Computed values

When Ni37Os2O40 (space group P-1) is calculated with r²SCAN+U, the heat of formation is -1.15 eV/atom. When TiAl12 (space group R-3) is calculated with r2SCAN, the heat of formation is -0.09 eV/atom. We ran r2SCAN on K4Mo14N21 (space group P-6) and found that its heat of formation is -0.52 eV/atom. We ran r²SCAN+rVV10 on Cs2Pt (space group P63/mmc) and found that its heat of formation is -0.09 eV/atom.